First-principles data

DFT-r2SCAN run on orthorhombic rubidium telluride (Rb3Te) in Pnma, wavelength: 555, thickness: 200 finished: smallest eigenvalue of the plasma frequency tensor = 1.24 eV, ratio of the second-largest to the largest principal plasma energy = 0.91, reflectance (555 nm) = 12 %, plasmonic FOM (−Re ε/Im ε) at 555 nm = 0.00, L* = 40, CIE a* = -4
DFT-PBEsol run on monoclinic zinc scandium hafnium nitride (ZnSc8Hf6N15) in C2/m, wavelength: 633, thickness: 10 finished: smallest eigenvalue of the plasma frequency tensor = 3.76 eV, ratio of the second-largest to the largest principal plasma energy = 1, spectral width of the transparent region above the lowest plasmon frequency = 0.39 eV, reflectance (633 nm) = 14 %, plasmonic FOM (−Re ε/Im ε) at 633 nm = 0.00, L* = 43
DFT-r2SCAN run on Sm4TaN5 in C2/m finished: smallest eigenvalue of the plasma frequency tensor = 4.32 eV, ratio of the second-largest to the largest principal plasma energy = 0.95, α_sol (flat surface) = 49 %, visible light transmittance of a film 200 nm thick = 10 %, plasmonic FOM (−Re ε/Im ε) at 555 nm = 0.00, reflectance (555 nm) = 10 %
DFT-r2SCAN run on rhombohedral ordered Na0.5Li1.5CuSn in R3m finished: smallest eigenvalue of the plasma frequency tensor = 5.80 eV, ratio of the second-largest to the largest principal plasma energy = 1, α_sol (flat surface) = 34 %, visible light transmittance of a film 10 nm thick = 86 %, plasmonic FOM (−Re ε/Im ε) at 633 nm = 2.08, reflectance (633 nm) = 68 %